Calculated properties

With DFT-PBEsol, we obtain for the Ta-Nb-Ru compound Ta₅Nb₅Ru₂ in P2/m (1/1 superlattice) a mean atomic volume of 17 Å^3/atom.

With DFT (r2SCAN), we obtain for the Ti-Ta-Bi compound TiTaBi in P4/nmm an enthalpy of formation of 0.1 eV/atom.

With WC, we obtain for ZnWN₂ (zinc tungsten nitride) in P6₃mc a computed bandgap energy of 0.0 eV.

With DFT-PBEsol, we obtain for the Y-Cr-Fe-In compound Y₂CrFeIn in Pmma (2/2 superlattice) an elastic-constant Debye temperature TD of 271.1 K.

Calculations on Cr₃Mo₃Ge₂ (chromium molybdenum germanide) in R32 (1/1 superlattice) with SevenNet-0 (machine-learned potential) yield an elastic-constant Debye temperature TD of 353.6 K.

Calculations on the Ta-Nb-Mn-Ni compound TaNbMn₂Ni₄ in P4/mmm (1/1 superlattice) with DFT (r2SCAN) yield a density of electronic states g(E) within roughly 0.4 eV on either side of the Fermi level of 0.657 states/eV per atom, a DOS spin polarization near EF of -48.71 % and a maximum atom-resolved spin moment of 3.047 μB.

Calculations on Ba₂CPNIBr in Cm (1/1 superlattice) with DFT (LDA) yield an electron band mass of 1.71 mₑ.

Calculations on BaSrCuO3 in Pmmn (2 + 2 superlattice) with hybrid DFT (HSE06) yield an enthalpy of formation of -2.0 eV/atom.

With DFT-PBEsol, we obtain for PbSnSe2 in R3m a mean atomic volume of 28 Å^3/atom.

Calculations on C49 TiSi₂ with DFT (r2SCAN) yield a density of electronic states g(E) within roughly 0.4 eV on either side of the Fermi level of 0.264 states/eV per atom.

With DFT (r2SCAN), we obtain for Sc₂TeSe in R3m a mean atomic volume of 23 Å^3/atom.

With HSEsol, we obtain for a two-dimensional crystal of FeCl₂ (iron chloride) (bilayer, 0° twist, Cl atop Cl) (remark: doubtful: the run may have ended in a false, metastable or unconverged electronic or spin state) a maximum atom-resolved spin moment of 3.658 μB.

With PET-MAD-S 1.6+D3(BJ) (machine-learned potential), we obtain for SiGeSe₂S₂ in P1 (1/1 superlattice) a mean atomic volume of 25 Å^3/atom.

With r²SCAN-L, we obtain for Y4O in C2/c a density of electronic states g(E) within roughly 0.4 eV on either side of the Fermi level of 1.305 states/eV per atom.

With DFT-PBEsol, we obtain for Co₂WNbTa₂Ti₂ in P4̄m2 (1/1 superlattice) an enthalpy of formation of -0.1 eV/atom.

With PET-OMat-S (machine-learned potential), we obtain for InSc₃Se₃S₃ in R3 (1/1 superlattice) a mean atomic volume of 23 Å^3/atom.

Calculations on Sr₂SiGeO₆ in P4/mmm (1/1 superlattice) with BEEF-vdW yield a mean atomic volume of 11 Å^3/atom.

Calculations on NiGe₂ (nickel germanide) in Pnnm with HISS yield a computed bandgap energy of 0.0 eV.

With PET-OMAD-S (machine-learned potential), we obtain for Sc2C3N6 in C2/m an enthalpy of formation of -0.8 eV/atom.

With DFT-PBEsol, we obtain for the Mn-Ir-Rh compound Mn₂Ir₅Rh₅ in Pmmm (1/1 superlattice) a crystal density of 16.28 g cm⁻³, a mean nearest-neighbor separation of 2.650 Å, a lattice parameter along the a axis of 3.779 Å, a cell parameter along the b axis of 3.787 Å, a lattice parameter c of 11.30 Å and an average nearest-neighbor distance around Rh (CN = 12) of 2.673 Å.

With hybrid DFT (HSE06), we obtain for the Zr-Ta-W-Au compound Zr₄TaWAu₂ in P4/mmm (1/1 superlattice) a computed bandgap energy of 0.0 eV.

With PET-MAD-S 1.6 (machine-learned potential), we obtain for Al₂AsP in P6̄m2 (1/1 superlattice) an elastic-constant Debye temperature TD of 389.3 K.

Calculations on the Sc-Ni-Au compound ScNi₄Au in F4̄3m with MS2 (remark: doubtful: it includes the strain energy of another functional's geometry) yield an enthalpy of formation of -0.4 eV/atom.

Calculations on Y2AuMg in Fm-3m with LAK (remark: doubtful: it includes the strain energy of another functional's geometry) yield an enthalpy of formation of -0.4 eV/atom.